Simulation summary

compound	space group	system	functional	remark	result
c-Ge (Fd-3m) at a substitutional As doping level of 6.8×10²⁰ cm⁻³ (atomic fraction 1.56%)	-	periodic dopants in charge state q = 0, undoped lattice parameters from r2SCAN, w/o SOC, CB edge taken as E_c(L)	TASK on r2SCAN geometries	not checked against measurements; the sampled k-points may miss some valleys	E_F − E_C 0.378 eV
bare α-Al2O3(0001)	-	intact adsorbed SiMe3(OMe), coverage 0.73 per nm²	r2SCAN on r2SCAN+rVV10 geometries	at best metastable, as a reacted form is lower	change in the vacuum energy level from the adsorbate-free to the adsorbate-covered surface -0.73 eV
the gas-phase dissociation TiPhCl3⁻ → TiCl3⁻ + Ph	-	-	ωB97M-V//ωB97X-D3(BJ)	not checked against measurements	energy change on dissociation at 0 K 2.97 eV
amorphous SiO2 with 4.1 OH per nm²	-	band of the bend of OH bonded to Si (mixed with the motion of the slab's own bonds; antisymmetric Si-O stretch of OH bonded to Si; the 2nd highest in wavenumber of 4 such; 2 modes per cell), 1.5 nm² cell	rev-vdW-DF2	such values missed their lab check in r2SCAN+rVV10; one small patch, and a learned potential made the glass	intensity-weighted band centre (harmonic) 1034 cm-1
Ti-doped wurtzite Al0.75Sc0.25N with Ti on 18.8% of cation sites and charge-compensating vacancies on 6.25% of cation sites	-	unstressed single-domain crystal, disorder represented by a single Al24Sc12Ti9N48 quasirandom cell	r2SCAN	not checked against measurements	elastic stiffness C11 277 GPa; elastic stiffness C12 149 GPa; elastic stiffness C13 126 GPa; elastic stiffness C33 136 GPa; elastic stiffness C44 104 GPa
Sb_4 on tetragonal W2N (β-Mo2N type), clean (001) surface	-	unreacted with the surface	r2SCAN+rVV10	this method missed its lab check; the slab's magnetism may be an artefact; the surface is metastable, as it has a lower form	energy of the heaped or upright form less the flat-lying form 3.44 eV
H2O + Si2H6 → SiH2(OH)(SiH3) + H2 (in water)	-	1 mol dm⁻³ in pure water, undissociated forms, no explicit solvent	r2SCAN-D4/SMD//B3LYP-D4	checked against only a few measurements	ΔG of reaction (25 °C) -51.8 kJ mol⁻¹
rutile TiO2 with 2 Al for Ti and 1 O vacancy in 8 formula units	-	lowest arrangement found, (110) film strained 50% of the way to the lattice of RuO2, space group Cm	PBEsol	not checked against measurements	strain energy relative to the unstrained cell 16.9 meV per formula unit; mean biaxial stress (negative if compressive) 3.3 GPa; in-plane film strain due to the basal lattice mismatch (positive if tensile) -0.90 %; in-plane strain ε_∥ applied via c (> 0 for tension) 2.48 %
beta-Ga2O3	-	V_O–N_O center, charge +2, spin 1/2, on the O site with 4 Ga at a mean 2.01 Å and the O site with 3 Ga at a mean 1.87 Å, about C1 symmetry, nucleus: Ga with 4 O at 1.85 to 2.08 Å and 1 N at 1.93 Å, 1.93 Å from the atom with the most spin	PBEsol on HSE06 geometries	-	e²qQ/h for ⁶⁹Ga 28.0 MHz; N↑ − N↓ in the atom's Voronoi cell -0.001 electrons
amorphous Si3N4 surface with 4.3 NH2 nm⁻² and 4.3 NH nm⁻²	-	tricarbonyl(trimethylenemethane)ruthenium adsorbed on a full inhibitor layer of pivalic acid (bound by tBuCOOH + NH2* → C5H9O2* + NH3; 3.4 per nm²), less one molecule per cell,, supercell area of 1.16 nm²	transition-state theory on HSE06-D3(BJ)//r2SCAN+rVV10	not checked against measurements; one patch of a glass that a learned potential made; the slab has a lower form; with estimated vibrations	Arrhenius parameter E_a of molecular desorption at 250 °C 0.61 eV; log10 of the rate coefficient for molecular desorption in s⁻¹ at 150 °C 10.3; log10 of the rate coefficient for molecular desorption in s⁻¹ at 250 °C 11.7; log10 of the rate coefficient for molecular desorption in s⁻¹ at 350 °C 12.6
a 6-atom Rh cluster on bare TiN(111), ending in Ti	-	lowest form found, unreacted with the surface	RPBE	the same calculation in r2SCAN+rVV10 missed its lab check; a larger cell may hold a lower, longer shape; the program warned about an electronic state; the slab's magnetism may be an artefact	energy gain per atom on clustering of isolated adatoms (positive if clustering is favourable) 0.05 eV; energy cost of splitting off one atom as an isolated adatom -0.14 eV
the gas-phase dissociative electron attachment e⁻ + Sn(CF3) → Sn⁻ + CF3	-	-	r2SCAN-D4//ωB97X-D3(BJ)	not checked against measurements	thermochemical threshold at 0 K 0.80 eV
gas-phase reaction W((CH3)3CN)2(N(CH3)2)2 → W((CH3)3CN)2(CH3NCH2) + HN(CH3)2	-	-	optB88-vdW//PBE0-D3(BJ)	the same calculation in ωB97M-V missed its lab check on main-group barriers; the saddle lies below the separated products	one-step enthalpy of activation, 298 K 175.9 kJ mol⁻¹
Si0.5Ge0.5(100)-2×1 with one H per dimer atom, post-replacement of 4.9 H/nm² with F	-	cell area 1.23 nm²	rev-vdW-DF2//r2SCAN+rVV10	a rebuilt layer, which a real surface needn't reach; one random arrangement of the alloy; r2SCAN+rVV10 missed its lab check on level shifts	modification-induced vacuum level shift, measured against the potential deep inside the slab 0.81 eV
ScAl3	Pm-3m	Ti_Al center, rich conditions defined by equilibrium with the elemental solids or by vacancy formation energies falling to zero, other intermetallic or compound phases disregarded	RPBE on r2SCAN geometries	not checked against measurements	defect formation energy of dissolved Ti, Al-rich chemical potentials, bulk Ti reference 0.59 eV; defect formation energy of dissolved Ti, Sc-rich chemical potentials, bulk Ti reference 0.01 eV
HfAl2O5 (amorphous)	-	reaction Al-O + H2O → Al-OH + H-O of one molecule with one Al-O bond, one representative bond of length 1.96 Å between the attacked Al (bound to 6 O) and the departing O (bound to 4 Al, at 92°, 102° and 166° to the bond)	r2SCAN on r2SCAN+rVV10 geometries	the same calculation in r2SCAN+rVV10 missed its lab check on reaction energies; a learned potential made the glass; other bonds change too; the search is unsure in glasses with a metal; the molecule falls apart with no barrier	Δ_rE relative to the infinitely separated molecule and glass, negative if exoergic 0.65 eV